A pair made of the Al vacancy and a Ca atom occupying an Al lattice site in α-Al2O3 (R-3c) (charge -3, spin 1/2, about C1 symmetry, nucleus: O with 3 Al at 1.79 to 1.91 Å, 2.2 Å from the atom with the most spin) was studied in r²SCAN on HSE06 geometries, where its quadrupole coupling eQVzz/h of ¹⁷O equals 5.62 MHz and its net spin on the atom (in its Voronoi cell) equals 0.247 electrons.
amorphous indium gallium zinc oxide (In:Ga:Zn = 2:1:2 in atomic ratio) with interstitial hydrogen (mean across sites) was studied in HSE06 + transition-state theory with r²SCAN prefactors (remark: a learned potential made the glass; not checked against measurements; leaves out hops that are too fast for the theory, which lowers the mean), where its log10 of the lowest-barrier hop's rate per second (charge +1, the proton moves to another O, at 400 °C) equals 7.8.
Within transition-state theory on PBE0-D3(BJ)//ωB97M-V, the gas-phase reaction SrCp2 + NH3 → SrCp(NH2) + CpH (remark: not checked against measurements; the saddle lies below the separated products; the barrier from the reactants' complex may be much higher) is found to have a log10 of the rate per molecule in s⁻¹ under 100 Pa of the co-reactant (200 °C) of -8.0 and a log10 of the rate per molecule in s⁻¹ under 100 Pa of the co-reactant (300 °C) of -5.0.
Within ωB97M-V/SMD//B3LYP-D4, the first intermediate in the aqueous cleavage of the Si-Si bond of SiH2F-SiH3 (a cluster model of silicon) by NH2O⁻ (3 further explicit waters, etchant at 1 mol/L, associative path; at this point: adduct) is found to have a Si-Si Wiberg bond order (bond to the leaving group) of 0.94, an intrinsic atomic orbital charge on the central Si of 0.93 e, an intrinsic atomic orbital charge on the leaving Si of 0.30 e and a Si-O Wiberg bond order (new bond) of 0.47.
The etch step (*C)3CH + HF(g) → (*C)3CF + H2(g) (HF replacing H) on diamond(111):H at one monolayer, one H bonded to each outermost C atom (periodic slab with a lateral area of 0.88 nm²) was studied in transition-state theory on HSE06-D3(BJ)//r²SCAN+rVV10 with a CCSD(T) cluster correction (remark: r2SCAN+rVV10 missed its lab check on barriers), where its log10 of the rate of crossing the barrier in s⁻¹ (from the gas at 1 Torr, per free site, 25 °C) equals -61.5, its log10 of the rate of crossing the barrier in s⁻¹ (from the gas at 1 Torr, per free site, 250 °C) equals -33.3 and its log10 of the rate of crossing the barrier in s⁻¹ (from the gas at 1 Torr, per free site, 600 °C) equals -18.1.
an antiparallel bilayer of CdI2-structured ZnBr2 atop GaSe in the AbbA AcB stacking order (stacking sequence read from the bottom up, capital letters denote anions, lattice-matched by strain) was studied in HSE06-D3(BJ) on r²SCAN+rVV10 geometries (remark: not checked against measurements; sensitive to the layer spacing, which this method didn't relax), where its energy relative to AbbA BaC stacking equals 80.40 meV per unit cell.
Within r²SCAN+rVV10//rev-vdW-DF2, the surface step Al(CH3)Cl* → AlCl* + CH3* on Al-terminated ZrAl3(110) with the D0₂₃ structure (remark: this method puts whole depositions too far uphill) is found to have a reaction energy (each species adsorbed separately) of 0.41 eV.
Within hybrid DFT (HSE06), interstitial Mn in HfZrO4 (Cmmm) (remark: a lower state may be missing; this method missed its lab check on levels) is found to have a zero phonon line (electron capture at charge +3) of 2.70 eV, a relaxation energy (electron capture at charge +3) of 1.44 eV, a mean phonon energy (electron capture at charge +3) of 76 meV, a lower bound on the Huang Rhys factor (electron capture at charge +3) of 18.9, a classical barrier to nonradiative capture (electron capture at charge +3) of 0.28 eV and an emission peak if radiative (electron capture at charge +3) of 1.27 eV.
An O atom (neighbours Ga at 1.83 Å (which has 3 O), In at 2.03 Å (5 O), Zn at 2.10 Å (4 O); 3.14 Å from the defect) at an O vacancy (charge 0; the missing O was bonded to 1 In, 1 Ga and 1 Zn; nearest metals In at 1.6 Å, Ga at 1.7 Å, Zn at 1.8 Å, In at 3.7 Å and Zn at 4.0 Å) in low-density amorphous structure of InGaZnO4 at 4.75 grams per cubic centimetre (broadened by 1 eV, energy scale aligned to the experimental peak of ZnO) was studied in LAK with a full core hole on r²SCAN geometries (remark: such values missed their lab check; a learned potential made the glass), where its onset of the O K-edge absorption (where the cross-section reaches 0.25 Mb) equals 530.59 eV, its centroid of the O K-edge absorption (over 528 to 548 eV) equals 538.37 eV, its peak energy of the O K-edge absorption (1st of 3 peaks) equals 531.5 eV, its peak energy of the O K-edge absorption (2nd of 3 peaks) equals 536.7 eV and its peak energy of the O K-edge absorption (3rd of 3 peaks) equals 539.3 eV.
Pt growth on Pt(111) by thermal ALD, half-cycle A: PtF6, half-cycle B: H2 (doses: 10 Pa for 2 s then 100 Pa for 10 s, with 5 s purges) was studied in a mean-field microkinetic model on r²SCAN+rVV10//rev-vdW-DF2 (worse than guessing on published processes) (remark: this model missed its lab check; etching; that may be false, as this functional puts deposition too far uphill), where its net Pt growth per cycle (400 °C) equals -0.29 atoms/nm².
Within harmonic transition-state theory on optB88-vdW//rev-vdW-DF2, the dissociation of adsorbed CH3CH2I into adsorbed C2H5 and I on CO-precovered Mo(110) (10.7 CO per nm²) (simulation cell of 1.12 nm² in the surface plane) (remark: the same calculation in rev-vdW-DF2 missed its lab check on clean surfaces' barriers) is found to have a log10 of the forward rate constant in s⁻¹ (200 °C) of 3.1, a log10 of the forward rate constant in s⁻¹ (300 °C) of 4.9, a log10 of the forward rate constant in s⁻¹ (400 °C) of 6.1, a log10 of the backward rate constant in s⁻¹ (300 °C, per site at unit coverages) of 0.4 and a log10 of the reaction probability per collision from the gas (300 °C, if the layer doesn't block it) of -9.6.
A surface O atom (bonded to 3 Zr, and to Si of the adsorbate; 0.6 Å below the adsorbate-free surface's top heavy atom) beside intact adsorbed Si2Cl6 on surface-hydroxylated m-ZrO2(-111) (4.5 OH_br/nm²) (surface coverage 0.75 nm⁻²) was studied in r²SCAN+rVV10 (remark: partly dissociated, with a bond stretched by over 18%; a bond of the surface opens), where its shortest bond length O-Zr equals 2.30 Å, its longest bond length O-Zr equals 2.51 Å and its bond length O-Si (to the adsorbate) equals 1.73 Å.